Computed values

DFT-r2SCAN run on amorphous GaZnO_x (Ga/Zn = 1/1), hydroxyl's O at an O vacancy holding two H (charge +2) (remark: such values missed their lab check; a learned potential made the glass; some sites include a lasting rearrangement of the glass) finished: mean magnitude of the ¹⁷O quadrupolar coupling constant C_Q over 8 sites = 6.42 MHz, ¹⁷O C_Q magnitude (min of 8 sites) = 4.73 MHz, maximum magnitude of the ¹⁷O quadrupolar coupling constant C_Q over 8 sites = 7.52 MHz, ¹⁷O NQCC (C_Q) magnitude scatter (1σ, N = 8 sites) = 1.01 MHz, mean absolute value of C_Q(O-17) over the 3 sites bonded to 2 Ga = 7.35 MHz, mean absolute value of C_Q(O-17) over the 3 sites bonded to 3 Zn = 5.39 MHz
DFT-r2SCAN run on amorphous oxide with a metal composition of In:Ga:Zn = 2:1:1, hydroxyl's O at interstitial H (charge -1; with two electrons trapped on metals) (remark: such values missed their lab check; a learned potential made the glass; most sites may ionize in a larger cell; some sites aren't minima in HSE06; most sites include a lasting rearrangement of the glass; most sites are probably less stable than at charge +1) finished: mean magnitude of the ¹⁷O quadrupolar coupling constant C_Q over 33 sites = 5.33 MHz, ¹⁷O C_Q magnitude (min of 33 sites) = 2.08 MHz, maximum magnitude of the ¹⁷O quadrupolar coupling constant C_Q over 33 sites = 7.01 MHz, ¹⁷O NQCC (C_Q) magnitude scatter (1σ, N = 33 sites) = 1.04 MHz, average absolute ¹⁷O quadrupole coupling constant C_Q for the 6 sites where O is bonded to 2 In and 1 Zn = 5.56 MHz
HSE06 on r²SCAN geometries run on amorphous InGaO_x (In/Ga = 3/1), O atom (of those within 4 Å) whose 1s level changes most at an O vacancy holding one H (charge -1; with two electrons trapped on metals) (remark: such values missed their lab check; a learned potential made the glass; most sites may ionize in a larger cell; some sites aren't minima in HSE06; some sites include a lasting rearrangement of the glass; most sites are probably less stable than at charge +1) finished: average absolute ¹⁷O quadrupole coupling constant C_Q for the 3 sites where O is bonded to 3 In and 1 Ga = 2.06 MHz
HSE06 on r²SCAN geometries run on amorphous In-Ga-Zn oxide (In:Ga:Zn = 1:4:1), O atom (of those within 4 Å) whose 1s level changes most at an O vacancy holding one H (charge +1) (remark: such values missed their lab check; a learned potential made the glass; some sites include a lasting rearrangement of the glass) finished: mean magnitude of the ¹⁷O quadrupolar coupling constant C_Q over 24 sites = 5.03 MHz, ¹⁷O C_Q magnitude (min of 24 sites) = 2.48 MHz, maximum magnitude of the ¹⁷O quadrupolar coupling constant C_Q over 24 sites = 6.86 MHz, ¹⁷O NQCC (C_Q) magnitude scatter (1σ, N = 24 sites) = 1.22 MHz, average absolute ¹⁷O quadrupole coupling constant C_Q for the 3 sites where O is bonded to 2 Ga and 1 Zn = 5.03 MHz, mean absolute value of C_Q(O-17) over the 9 sites bonded to 3 Ga = 5.90 MHz